Calculated properties

Formula, Functional, Shortest copper-copper distance [Å]
symmetric Σ17(530)[001] tilt boundary in face-centered cubic copper, DFT (r2SCAN), 2.28